When GeBi2S4 (I-4m2) is calculated with PET-OMAD-S (machine-learned potential), the atomic volume is 23.8 Å^3/atom.